DFT results

RbNiPS4 (I4/mcm) by r2SCAN+rVV10 -> distance to the next valence band 0.11 eV
beta-sodium hexafluoroaluminate (Immm) by DFT (r2SCAN) -> density 2.84 g/cm³; vs observed: Na3AlF6 (α, cryolite, P21/c): density 2.97 g/cm³
KBeCl3 (C2/m) by r2SCAN+rVV10 -> hole mass (at 15° from c) 3.3 m_e, hole mass (along b) 4.1 m_e, hole mass (at 15° from the normal to the bc plane) 7.7 m_e
TlNpSn2Cl8 (P-1) by r2SCAN+U -> electrons per atom (filled shells, Sn 5s) 1.9, band centre from the valence band top (filled shells, Sn 5s) -5.13 eV, electrons per atom (filled shells, Sn 5p) 1.3, electrons per atom (filled shells, Cl 3p) 5.4, band centre from the valence band top (filled shells, Cl 3p) -3.07 eV
Rb2CrNpS4 (P2/m) by r2SCAN+rVV10 -> net moment 0.9 μB/atom
In3GaBi4 (P-43m) by r2SCAN+rVV10 -> states at Fermi level with spin-orbit coupling 0.31 per eV per atom
Ba2Mg2B2TeO10 (Cmce) by DFT (r2SCAN) -> field gradient Vzz (Ba) -15.0 ×10²¹ V/m², field gradient's asymmetry (Ba) 0.71, quadrupole coupling size (Ba) 85.5 MHz, highest NQR line (Ba) 46.2 MHz, field gradient Vzz (Mg) 0.83 ×10²¹ V/m², field gradient's asymmetry (Mg) 0.68
MnNi2AgN (P4/mmm) by DFT (r2SCAN) -> electrons per atom (filled shells, Mn 3d) 5.5, band centre from the Fermi level (filled shells, Mn 3d) -3.26 eV, electrons per atom (filled shells, Ni 3d) 8.8, band centre from the Fermi level (filled shells, Ni 3d) -1.65 eV, electrons per atom (filled shells, Ag 4d) 9.8, band centre from the Fermi level (filled shells, Ag 4d) -5.19 eV
Fr3CrF7 (Pbam) by r2SCAN+U -> nearest neighbours (Cr–F) 1.83 Å, nearest neighbours (Fr–F) 3.08 Å
CaAg (Cmcm) by DFT (r2SCAN) -> absorption of a small sphere in water (400 to 700 nm) 42 μm²/μm³, absorption of a small sphere in water (700 to 1350 nm) 5.8 μm²/μm³
Fe2Pd4Cu3 (C2/m) by DFT (r2SCAN) -> plasma frequency 5.29 eV, rms Fermi velocity 5.81 ×10⁵ m/s, resistivity times mean free path 12.9 ×10⁻¹⁶ Ω m², lowest plasma frequency 4.77 eV, highest plasma frequency 5.90 eV, resistivity times mean free path along best axis 10.8 ×10⁻¹⁶ Ω m²
Rb2Ni2TeO6 (C2/m) by r2SCAN+U -> volume 14 Å³/atom